First-principles data

| Crystal | Symmetry | Case | Method | Result |
|---|---|---|---|---|
| Au2CdGeS4 | Pmn21 | biaxial ε∥ = -0.8%, (100) plane | PET-OMat-S (machine-learned potential) | energy relative to the unstrained cell 0.309 meV/atom; mean in-plane stress, positive in tension -0.226 GPa |
| BaHfAsPO8 | Cm | +1.6% biaxial strain in the (100) plane | r2SCAN meta-GGA | energy relative to the unstrained cell 3.458 meV/atom; mean in-plane stress, positive in tension 2.491 GPa |
| BaIn2O4 | P21/m | (100) biaxial strain, ε∥ = +1.6%, ε⊥ = 0 | r2SCAN meta-GGA | energy relative to the unstrained cell 5.424 meV/atom; mean in-plane stress, positive in tension 3.693 GPa |
| CdAl4As2P2S | Pm | +1.5% biaxial strain in the (001) plane, other dimensions held | MACE-MPA-0 (machine-learned potential) | energy relative to the unstrained cell 5.871 meV/atom; mean in-plane stress, positive in tension 2.678 GPa |
| BaCaTi2O6 | Pmm2 | (100) biaxial strain, ε∥ = +2.4%, ε⊥ = 0 | r2SCAN meta-GGA | energy relative to the unstrained cell 10.40 meV/atom; mean in-plane stress, positive in tension 5.165 GPa |
| CoAg4Cu3 | P3m1 | +1.5% biaxial strain in the (10-10) plane, other dimensions held | MACE-MPA-0 (machine-learned potential) | energy relative to the unstrained cell 4.577 meV/atom; mean in-plane stress, positive in tension 3.100 GPa |
| HfNiGa | P-62m | +3% uniaxial strain along [0001], other dimensions held | MACE-MPA-0 (machine-learned potential) | energy relative to the unstrained cell 7.105 meV/atom; uniaxial stress, positive in tension 4.603 GPa |
| Rb2TiBrCl5 | I4mm | +2.25% [110] uniaxial strain, lateral dimensions fixed | GGA-PBEsol | energy relative to the unstrained cell 0.803 meV/atom; uniaxial stress, positive in tension 0.416 GPa |
| Sn2PtS6 | C2/m | biaxial ε∥ = -1%, (001) plane | r2SCAN+D3(BJ) | energy relative to the unstrained cell 1.324 meV/atom; mean in-plane stress, positive in tension -0.938 GPa |
| Mo3Rh | Pm-3n | +1.5% biaxial strain in the (110) plane | MACE-MPA-0 (machine-learned potential) | energy relative to the unstrained cell 6.710 meV/atom; mean in-plane stress, positive in tension 4.578 GPa |
| In5AlGa2PAs7 | Pm | biaxial ε∥ = -3%, (100) plane | PET-MAD-S 1.6 (machine-learned potential) | energy relative to the unstrained cell 17.78 meV/atom; mean in-plane stress, positive in tension -3.779 GPa |
| corundum-type In2O3 | - | sheared by +0.75% between the [0001] and [1-100] axes | GGA-PBEsol | energy relative to the unstrained cell 0.138 meV/atom; shear stress 0.457 GPa |
| Sn4Pb2STe5 | P3m1 | uniaxially strained by -1.5% along [11-20] | GGA-PBEsol | energy relative to the unstrained cell 1.045 meV/atom; uniaxial stress, positive in tension -0.749 GPa |
| CaMgSb | I4/mmm | -2% uniaxial strain along [001] | PET-OMat-S (machine-learned potential) | energy relative to the unstrained cell 3.023 meV/atom; uniaxial stress, positive in tension -1.817 GPa |
| BiSb3S2Se2Te2 | Pm | uniaxially strained by -3.6% along [100] | r2SCAN+D3(BJ) | energy relative to the unstrained cell 7.587 meV/atom; uniaxial stress, positive in tension -2.274 GPa |
| ScTaS4 | P2/m | (100) biaxial strain, ε∥ = +2.4%, ε⊥ = 0 | r2SCAN+D3(BJ) | energy relative to the unstrained cell 12.56 meV/atom; mean in-plane stress, positive in tension 3.796 GPa |